DFT results

* In2Al5As7 (R3m): r2SCAN (remark: without LO-TO splitting) highest zone-center phonon 387 cm⁻¹
* RbBeP (P-6m2, no. 187): r2SCAN (remark: without LO-TO splitting) highest zone-center phonon 587 cm⁻¹
* Mg3Au2Cu (Cmmm, no. 65): PET-OMat-S (machine-learned potential) (remark: without LO-TO splitting) highest zone-center phonon 275 cm⁻¹
* NaAuBaTeSe (P2, no. 3), uniaxial strain ∥ [010]: -2.4%: r2SCAN (remark: without LO-TO splitting) highest zone-center phonon 223 cm⁻¹
* TiGe3O8 (C2/m): PBEsol (remark: without LO-TO splitting) highest zone-center phonon 805 cm⁻¹
* Cs2RbTlF4 (P2/m, no. 10): r2SCAN (remark: without LO-TO splitting) highest zone-center phonon 235 cm⁻¹
* Cu2CdGeSe3Te (Cm, no. 8): PBEsol (remark: without LO-TO splitting) highest zone-center phonon 251 cm⁻¹
* ZrSSe (P21/m, no. 11), +1.5% biaxial strain in (100), no Poisson relaxation: r2SCAN+D3(BJ) (remark: without LO-TO splitting) highest zone-center phonon 309 cm⁻¹
* Rb5NaSOTe (P4mm): PBEsol (remark: without LO-TO splitting) highest zone-center phonon 413 cm⁻¹
* MgYCuP2 (P3m1, no. 156): PBEsol (remark: without LO-TO splitting) highest zone-center phonon 377 cm⁻¹
* InTa3B8 (P6/mmm, no. 191): PET-OMat-S (machine-learned potential) (remark: without LO-TO splitting) highest zone-center phonon 811 cm⁻¹
* LaFe2P2 (I4/mmm, no. 139), P = 6 GPa: vdW-DF2 (remark: without LO-TO splitting) highest zone-center phonon 397 cm⁻¹
* ZrGeSiN4 (Imma, no. 74): PBEsol (remark: without LO-TO splitting) highest zone-center phonon 864 cm⁻¹
* Si4C3Ge (I-42m, no. 121), P = 5 GPa: r2SCAN (remark: without LO-TO splitting) highest zone-center phonon 767 cm⁻¹
* Ta4CuNi2 (Cmmm): PBEsol (remark: without LO-TO splitting) highest zone-center phonon 327 cm⁻¹
* WMoPt2 (P4/mmm, no. 123): PET-OMAD-S (machine-learned potential) (remark: without LO-TO splitting) highest zone-center phonon 194 cm⁻¹
* CsHgZn3As3 (Pmm2, no. 25): r2SCAN (remark: without LO-TO splitting) highest zone-center phonon 208 cm⁻¹
* Al6P5As (Pmm2, no. 25): GFN1-xTB (tight binding) (remark: without LO-TO splitting) highest zone-center phonon 417 cm⁻¹
* ZrTi3O2S2 (P3m1, no. 156): SevenNet-0 (machine-learned potential) (remark: doubtful: it relaxed to a cell whose proportions differ from the given one's by over 8%; without LO-TO splitting) highest zone-center phonon 367 cm⁻¹
* Nb6MoSn (Pm-3, no. 200): PET-MAD-S 1.6 (machine-learned potential) (remark: without LO-TO splitting) highest zone-center phonon 243 cm⁻¹
* PbSi4O9 (C2, no. 5): HSE06 (remark: without LO-TO splitting) highest zone-center phonon 1068 cm⁻¹
* MgZn3Se2Te2 (P3m1, no. 156), (0001) biaxial strain, ε = -2.4%: HSE06 (remark: without LO-TO splitting) highest zone-center phonon 316 cm⁻¹
* GaB2N2P (I-4m2, no. 119): PBEsol (remark: without LO-TO splitting) highest zone-center phonon 926 cm⁻¹
* Ag2AuAsSe4 (I-4): SevenNet-0 (machine-learned potential) (remark: without LO-TO splitting) highest zone-center phonon 198 cm⁻¹
* CuF3 (copper(III) fluoride) (P6322, no. 182): PET-MAD-S 1.6 (machine-learned potential) (remark: without LO-TO splitting) highest zone-center phonon 537 cm⁻¹
* YFeB2O6 (R-3, no. 148): PET-OMat-S (machine-learned potential) (remark: not the ground state; without LO-TO splitting) highest zone-center phonon 1192 cm⁻¹
* Cu2CdSiS2Te2 (C2), -1% uniaxial strain along [001]: PBEsol (remark: without LO-TO splitting) highest zone-center phonon 460 cm⁻¹
* AuCu2PSe4 (I-42m, no. 121): PBEsol (remark: without LO-TO splitting) highest zone-center phonon 347 cm⁻¹
* PbCd3Se4 (Cm, no. 8): HSE06 (remark: without LO-TO splitting) highest zone-center phonon 194 cm⁻¹
* MgGa2SiN4 (I-42m, no. 121): r2SCAN (remark: without LO-TO splitting) highest zone-center phonon 808 cm⁻¹
* V3Zn6Al2Ga (C2/m, no. 12): PET-OMAD-S (machine-learned potential) (remark: without LO-TO splitting) highest zone-center phonon 345 cm⁻¹
* Ga5PAs4 (I-4, no. 82): HISS (remark: without LO-TO splitting) highest zone-center phonon 372 cm⁻¹